Simulation summary

hexagonal PbBeN2 (#187) by WC → Fermi velocity averaged over the Fermi surface 2.171 10⁵ m/s
HgZn2Sn (F-43m), at 3 GPa by PBEsol → Fermi velocity averaged over the Fermi surface 11.72 10⁵ m/s
orthorhombic Sn2AsBr (#38), at 1 gigapascals by LDA → Fermi velocity averaged over the Fermi surface 4.954 10⁵ m/s
orthorhombic SnCdS2 (#25), constrained to the PbSnS2 lattice by PBEsol (remark: doubtful) → Fermi velocity averaged over the Fermi surface 5.922 10⁵ m/s
RuRh (R-3m), -0.75% biaxial strain in the (11-20) plane by revTPSS → Fermi velocity averaged over the Fermi surface 6.214 10⁵ m/s, E_strained − E_unstrained 3.644 meV atom⁻¹, avg. in-plane stress (+ = tension) -5.440 GPa
orthorhombic selenium (#51), +2.4% biaxial strain in (100), no Poisson relaxation by PBEsol (remark: doubtful) → Fermi velocity averaged over the Fermi surface 10.90 10⁵ m/s
hcp Sn (P63/mmc), at 4.5 GPa by BLYP (remark: doubtful) → Fermi velocity averaged over the Fermi surface 12.07 10⁵ m/s
LiIn (Fd-3m) by PBEsol → Fermi velocity averaged over the Fermi surface 6.219 10⁵ m/s
AgGaOS (P3m1), at 5 GPa by PBE (remark: doubtful) → Fermi velocity averaged over the Fermi surface 2.905 10⁵ m/s
B2 CdAg by r²SCAN+rVV10 (remark: doubtful) → Fermi velocity averaged over the Fermi surface 15.14 10⁵ m/s
full-Heusler SnCo2Ti by PBE → Fermi velocity averaged over the Fermi surface 3.530 10⁵ m/s, Hill shear modulus 77.61 GPa, VRH Young's modulus 201.4 GPa, C11 239.3 GPa, C12 129.2 GPa, C44 97.67 GPa
hexagonal MoHfN2 (#187) by PBEsol (remark: doubtful) → Fermi velocity averaged over the Fermi surface 2.894 10⁵ m/s